Calculated properties

Q: What does r2SCAN meta-GGA give for Sn3Ge3SeSTe4 [Cm]?
A: The bulk modulus is 29 GPa.